Calculated properties

RhZn2Ga [P63/mmc], neutral Zn-on-Ga antisite, 32-atom cell | HSE06 hybrid DFT | DOS near EF (about ±0.4 eV) 0.382 states/eV per atom
ordered Rb₀.₈K₀.₂H [R-3m], neutral potassium self-interstitial, relative to the pure elements, supercell of 40 atoms | mBEEF (remark: doubtful: it includes the strain energy of another functional's geometry) | E_form 3.1 eV
(100) CaCuGe₂Pt surface [I-4m2], 8.4 Å thick | r2SCAN meta-GGA | average nearest-neighbour interatomic distance 2.544 Å | z_max − z_min of the slab's atomic positions 7.079 Å | minimum nearest-neighbour distance 2.405 Å
GeLa₂Ni₂Si [P4mm], indium-on-silicon substitution, 1 of 4 replaced | optB88-vdW | DOS near EF (about ±0.4 eV) 0.814 states/eV per atom
CaPo [Fm-3m] | HSE06 hybrid DFT | cell volume per atom 35 Å3/atom
FH₂K₂Rb [I4/mmm] | DFT (PBEsol) | Debye temperature (elastic) 272.1 K
ordered Ta₀.₅Nb₀.₅Mo₅ [C2/m] | r2SCAN+SOC | ΔHf -0.1 eV per atom
CaNiAgGe [P4/nmm], Si substituting for Ge, 1 in 8 | r2SCAN meta-GGA | DOS near EF (about ±0.4 eV) 0.565 states/eV per atom
As2Se3 [C2/m], Co substituting for As (3-fold site), 1 in 12 | HSE06 hybrid DFT | theoretical width of the largest electronic gap close to EF 1.077 eV | theoretical ε(lowest unoccupied) − ε(highest occupied) 1.077 eV; vs lab value: undoped As2Se3 (amorphous): optical gap = 1.8 eV (approximate)
AlMgPdPt [F-43m] | mBEEF | DOS near EF (about ±0.2 eV) 0.367 states/eV per atom | avg. Fermi velocity vF 8.973 10⁵ m/s
rock-salt GaN [Fm-3m] | GW (G₀W₀@r2SCAN) | theoretical width of the largest electronic gap close to EF 1.792 eV | theoretical ε(lowest unoccupied) − ε(highest occupied) 1.792 eV; vs lab value: GaN (wurtzite, P63mc): band gap = 3.39 eV (298 K)
Ba2ZrPdO6 [Fm-3m], neutral Zr vacancy, 40-atom cell | r2SCAN meta-GGA | average nearest-neighbor outward relaxation at the defect site 0.113 Å | largest displacement magnitude among host-lattice atoms 0.113 Å
(010) Sn₂SrZn surface [P2₁/m], 6.8 Å thick | DFT (PBEsol) | workfunction 4.0 eV
Mg2Hf2Pt3 [R3m], Cd substituting for Mg (13-fold site), 1 in 8 | r2SCAN meta-GGA | unit cell dimension a 4.527 Å | lattice parameter c 21.99 Å | average distance from the impurity site to the 13 nearest atoms 3.006 Å | relative change in mean atomic volume 0.514 %
AgCu [P4/mmm] | mBEEF (remark: doubtful: it includes the strain energy of another functional's geometry) | ΔHf 0.0 eV per atom
(100) ordered Sr₀.₈Ca₀.₂S surface [I4/mmm], 6.3 Å thick | optB88-vdW (remark: doubtful: it includes the strain energy of another functional's geometry) | specific surface energy 1.1 J m⁻²
(11-20) C₂InSnY₄ surface [P-6m2], 8.9 Å thick | r2SCAN meta-GGA | specific surface energy 1.2 J m⁻²
pyrite-type N₂Pd, ruthenium-on-palladium substitution, 1 of 16 replaced | r2SCAN meta-GGA (remark: doubtful) | energy of substitution 0.5 eV
RbGaH2 [Pnma] | HSE06 hybrid DFT | theoretical width of the largest electronic gap close to EF 2.099 eV | theoretical ε(lowest unoccupied) − ε(highest occupied) 2.099 eV
BiLiSr [P4/nmm] | r2SCAN meta-GGA (remark: doubtful) | CBM effective mass 0.20 m_0
(010) AsNbP₂Ta₂ surface [Amm2], 14.9 Å thick | HSE06 hybrid DFT (remark: doubtful: it includes the strain energy of another functional's geometry) | specific surface energy 2.8 J m⁻²
CoHfScZn [P4mm] | DFT (PBEsol) | vL (polycrystal) 4.510 km s⁻¹ | isotropic aggregate VS 2.319 km s⁻¹ | Debye temperature (elastic) 304.7 K
Br₃Ca₃P [Pm-3m] | DFT-LDA | cell volume per atom 27 Å3/atom
CoCuFe₄Pd₂ [P4/mmm] | DFT (PBEsol) | theoretical energy gap 0.0 eV